Calculated properties

BiSc<sub>2</sub>Te<sub>2</sub> [R-3m] | r²SCAN | ρ<sub>calc</sub>: 5.92 g cm⁻³ | E<sub>hull</sub> (compound itself excluded from the hull): 155 meV per atom | E<sub>coh</sub>: 4.01 eV atom⁻¹ | density of states at the Fermi energy: 0.29 per eV per atom
ε-Cu<sub>3</sub>Sn [Pmmn] | r²SCAN | spin polarization P of the electric current (P < 0 for minority spin): 0.00 % | minimum plasma frequency over all directions: 7.19 eV | plasma frequency maximized over polarization directions: 7.70 eV | resistivity–MFP product: 9.9 10⁻¹⁶ Ω m² | best-axis resistivity scaling figure of merit ρ<sub>0</sub> × λ: 9.5 10⁻¹⁶ Ω m² | (ρλ)_max (worst axis): 10.6 10⁻¹⁶ Ω m²
Sc<sub>5</sub>O<sub>4</sub> [I4/m] | r²SCAN | ρ<sub>calc</sub>: 4.30 g cm⁻³ | density of states at the Fermi energy: 0.462 per eV per atom
Bi<sub>12</sub>WMo<sub>3</sub>Te<sub>2</sub>O<sub>36</sub> [P1] | r²SCAN | ρ<sub>calc</sub>: 8.63 g cm⁻³ | E<sub>hull</sub> (compound itself excluded from the hull): 5 meV per atom | E<sub>coh</sub>: 4.54 eV atom⁻¹
Ti<sub>2</sub>WB<sub>4</sub> [Imm2] | r²SCAN | magnetization M: 0.00 μB/atom
Na<sub>6</sub>BaSn<sub>2</sub>O<sub>6</sub> [R-3] | DD-r²SCANH with spin-orbit coupling | DD-r²SCANH E<sub>g</sub>(min. direct) − E<sub>g</sub>(fundamental): 0.20 eV
In<sub>3</sub>O<sub>2</sub> [R-3m] | r²SCAN | shear modulus: 24.6 GPa | Young's modulus: 65.1 GPa
ZnAl3GeN5 [P21] | r²SCAN | high-frequency dielectric constant ε<sub>∞</sub>: 4.68 | min. optical phonon freq. (Γ point): 60 cm⁻¹ | maximum phonon frequency ω<sub>max</sub> at Γ (with NAC): 900 cm⁻¹ | mean polar phonon frequency: 598 cm⁻¹